interstitial H near the interface of Al2SiO5 on GaN(0001), 5.0 Å into the amorphous Al2SiO5 from interface 1, the Ga face, (0001), of GaN against Al2SiO5, bonded to 1 O at charge +1, bonded to 1 Si at charge -1; DFT-r2SCAN (remark: one site in one model; shallow levels aren't counted); thermodynamically stable charge state for all Fermi levels in the GaN gap: 1 e
near-interface N vacancy in Si₃N₄/GaN(1-100), 3.5 Å from interface 2 in a-Si₃N₄, coordinated by 3 Si; DFT-r2SCAN (remark: one site in one model; shallow levels aren't counted); thermodynamically stable charge state for all Fermi levels in the GaN gap: 1 e
Al₂O₃/GaN(0001) with Ga_Al near the interface, interface 1, GaN (0001) (Ga face)/amorphous Al₂O₃, d = 1.7 Å into the Al₂O₃, site bonded to 5 O atoms; TASK (remark: one site in one model; shallow levels aren't counted; includes a wider rearrangement of the stack); thermodynamically stable charge state for all Fermi levels in the GaN gap: 0.00 e